Task: estimate the DFT-LDA result for lanthanum sesquioxide (La2O3) in P-3m1, trigonal.
Answer: calculated smallest direct gap 3.818 eV
In the lab, La2O3 (C-form, Ia-3) shows an optical gap of 5.6 eV (film, onset of strong absorption, UV absorption edge).

Task: estimate the PW91 result for the (100) facet of boron thiophosphate (BPS4) in I-4, tetragonal (10.6 Å film).
Answer: E_vac − E_VBM 5.6 eV